Computed values

PET-OMat-S (machine-learned potential) run on tetragonal Mg2AgInSe4 (I-42m, No. 121), +0.75% isotropic strain within the (100) plane finished: volume = 28.0 Å³/atom